Calculated properties

thermal ALD of Ru on Ru(0001) from Ru(hfac)2(CO)2, then O3, then H2, doses: 10 Pa for 2 s then 100 Pa for 10 s then 100 Pa for 10 s, with 5 s purges, hfac: hexafluoroacetylacetonate
functional: a mean-field microkinetic model on RPBE//rev-vdW-DF2 (worse than guessing on published processes)
remark: this model missed its lab check; the model has no sink for the precursor's carbon, so any that stays limits growth; no growth of Ru; that may be false, as this functional puts deposition too far uphill
net Ru growth per cycle (200 °C): 0.00 atoms/nm²
net Ru growth per cycle (300 °C): 0.00 atoms/nm²